{"formula": "VRh3", "sg": "Pm-3m", "xc": "HSE", "calculated VBM–CBM gap [eV]": 0.00}